DFT results

Q: What does r²SCAN+D3(BJ) give for Hf2ZrS2Te4 [C2/m]?
A: The volume is 28.6 Å3/atom.

Q: What does mBEEF give for gallium antimonide (GaSb) (under biaxial strain of -2% in the (001) plane)?
A: The volume is 28.5 Å3/atom.